## gaseous WOF, name: fluorooxotungsten
ωB97M-V//ωB97X-D3(BJ) results
ΔE for cation relaxation from the neutral equilibrium structure: -0.64 eV

## gaseous Ru(CO)3(NCMe), name: (acetonitrile)tricarbonylruthenium
ωB97M-V//ωB97X-D3(BJ) results
ΔE for cation relaxation from the neutral equilibrium structure: -0.97 eV
anion relaxation energy (E$_{relaxed}$ − E$_{neutral}$ geometry): -0.17 eV

## gaseous WF2Cl3, name: trichlorodifluorotungsten
ωB97M-V//ωB97X-D3(BJ) results
ΔE for cation relaxation from the neutral equilibrium structure: -0.58 eV
anion relaxation energy (E$_{relaxed}$ − E$_{neutral}$ geometry): -0.41 eV

## gaseous TeOF3, name: trifluorooxotellurium
ωB97M-V//ωB97X-D3(BJ) results
remark: a ground state's spin is unsure
ΔE for cation relaxation from the neutral equilibrium structure: -1.56 eV

## gaseous WCl5(NCMe), name: (acetonitrile)pentachlorotungsten
ωB97M-V//ωB97X-D3(BJ) results
ΔE for cation relaxation from the neutral equilibrium structure: -0.21 eV
anion relaxation energy (E$_{relaxed}$ − E$_{neutral}$ geometry): -0.37 eV

## gaseous CH2FCH2F, name: 1,2-difluoroethane
ωB97M-V//ωB97X-D3(BJ) results
ΔE for cation relaxation from the neutral equilibrium structure: -1.01 eV

## gaseous SnF4, name: tin tetrafluoride
ωB97M-V//ωB97X-D3(BJ) results
ΔE for cation relaxation from the neutral equilibrium structure: -1.30 eV
anion relaxation energy (E$_{relaxed}$ − E$_{neutral}$ geometry): -0.96 eV

## gaseous PS2, name: phosphorus disulfide
ωB97M-V//ωB97X-D3(BJ) results
remark: spin-contaminated
energy of the optimised, rearranged cation relative to the vertically ionised molecule: -0.97 eV

## gaseous TiCl4(NH3), name: amminetetrachlorotitanium
ωB97M-V//ωB97X-D3(BJ) results
ΔE for cation relaxation from the neutral equilibrium structure: -1.05 eV
anion relaxation energy (E$_{relaxed}$ − E$_{neutral}$ geometry): -0.54 eV

## gaseous ZrMe3, name: trimethylzirconium
ωB97M-V//ωB97X-D3(BJ) results
ΔE for cation relaxation from the neutral equilibrium structure: -0.23 eV
anion relaxation energy (E$_{relaxed}$ − E$_{neutral}$ geometry): -0.08 eV

## gaseous Ir(EtCp)2, name: bis(ethylcyclopentadienyl)iridium
ωB97M-V//ωB97X-D3(BJ) results
ΔE for cation relaxation from the neutral equilibrium structure: -0.89 eV

## gaseous GeCp(OH), name: (cyclopentadienyl)(hydroxo)germanium
ωB97M-V//ωB97X-D3(BJ) results
energy of the optimised, rearranged cation relative to the vertically ionised molecule: -0.53 eV

## gaseous IrI(CO), name: carbonyliodoiridium
ωB97M-V//ωB97X-D3(BJ) results
remark: a ground state's spin is unsure
ΔE for cation relaxation from the neutral equilibrium structure: -0.48 eV
anion relaxation energy (E$_{relaxed}$ − E$_{neutral}$ geometry): -0.18 eV

## gaseous Ru(dmae)2, name: bis(2-dimethylaminoethoxo)ruthenium
ωB97M-V//ωB97X-D3(BJ) results
remark: a ground state's spin is unsure
ΔE for cation relaxation from the neutral equilibrium structure: -0.29 eV

## gaseous Li(O2CH), name: (formato)lithium
ωB97M-V//ωB97X-D3(BJ) results
energy of the optimised, rearranged cation relative to the vertically ionised molecule: -1.12 eV

## gaseous TeO2F, name: fluorodioxotellurium
ωB97M-V//ωB97X-D3(BJ) results
energy of the optimised, rearranged cation relative to the vertically ionised molecule: -1.26 eV
anion relaxation energy (E$_{relaxed}$ − E$_{neutral}$ geometry): -0.40 eV